* PdAl, (110)-oriented film, ≈10-Å-thick layer: HSE06 calculated bandgap 0.00 eV
* Co2Si3 (P-3m1): PBEsol+DMFT calculated bandgap 0.00 eV
* Bi3Se3O(0001) surface (P63/m), 9.0 Å thick film: HSE06 calculated bandgap 0.00 eV
* Hf3Zr3AuSb2 (P-62m): HSE06 calculated bandgap 0.00 eV
* PdIn2(111) surface (Fm-3m), 14.7 Å thick film: HISS calculated bandgap 0.00 eV
* Co4Zn (I4/m), (110) surface, 11.8 Å film: HISS calculated bandgap 0.00 eV
* Au3In2Sn(010) surface (P21/m), 5.8 Å thick film: rev-vdW-DF2 calculated bandgap 0.00 eV
* Nb2BAs(11-20) surface (P63/mmc), 8.4 Å thick film: HSE06 calculated bandgap 0.00 eV
* Zn6S5Te(100) surface (C2), 5.8 Å thick film: vdW-DF3-opt2 calculated bandgap 1.79 eV
* Mg2SiGePAs3 (P1): B1WC calculated bandgap 2.04 eV
* barium metatantalate (P-31m): GAM calculated bandgap 4.29 eV; vs measured: BaTa2O6 (orthorhombic): band gap = 4.1 eV
* AuSb (R-3m): MVS calculated bandgap 0.00 eV
* AgCuS6 (C2/m), two-dimensional crystal, layer number N = 1: PBEsol+D3(BJ) calculated bandgap 0.00 eV
* Ba2Mn2CoNiP4 (C222): HSE06 calculated bandgap 0.00 eV
* ordered ZnS0.8Se0.2(100) surface (I-4m2), 5.7 Å thick film: HSE06 calculated bandgap 3.24 eV
* Pt6CuAgZn (Fmm2): HISS calculated bandgap 0.00 eV